Simulation summary

## amorphous-phase InGaZnO<sub>4</sub>, O atom (bonded to 1 In, 1 Ga and 2 Zn; 2.71 Å from the defect) at an O vacancy holding one H (charge +1; as H on metal; the missing O was bonded to 2 In and 2 Zn; nearest metals In at 2.0 Å, Zn at 2.2 Å, Zn at 2.2 Å, In at 2.6 Å and Zn at 3.2 Å)
DFT (r2SCAN) results
remark: not checked against measurements; a learned potential made the glass; without the cell's charged background, about 0.2 eV higher per unit of positive charge; with the core hole its sign may differ
initial-state O 1s binding-energy shift (relative to its element's mean in the defect-free film): 0.56 eV
initial-state O 1s binding-energy shift (relative to the same atom without the defect): 0.36 eV